Calculated properties

1. ordered Ga₀.₂₅Al₀.₇₅ (R3̄m): r²SCAN ρ_calc 3.86 g/cm3, formation energy ΔE_cp relative to the most competing phases 47 meV per atom, E_coh 3.36 eV per atom, DOS at E_F 0.39 per eV per atom
2. YbTaON2 (Pnma): r²SCAN ρ_calc 10.98 g/cm3, E_coh 6.47 eV per atom, DOS at E_F 0.36 per eV per atom
3. CsSm₂CuSe₄ (Cmcm): r²SCAN ρ_calc 5.93 g/cm3, formation energy ΔE_cp relative to the most competing phases -18 meV per atom
4. Te3O8 (C2): r²SCAN ρ_calc 5.80 g/cm3, E_coh 3.65 eV per atom
5. CsPt₃Bi (Cmcm): r²SCAN ρ_calc 10.78 g/cm3, E_coh 4.19 eV per atom, DOS at E_F 0.39 per eV per atom
6. MnScO₂F (Cc): BEEF-vdW ρ_calc 3.99 g/cm3
7. LiCoSi2 (Fm-3m): r²SCAN ρ_calc 4.68 g/cm3, E_coh 4.12 eV per atom, DOS at E_F 0.166 per eV per atom
8. CoF₄ (P1̄): r²SCAN+U ρ_calc 3.86 g/cm3, formation energy ΔE_cp relative to the most competing phases 70 meV per atom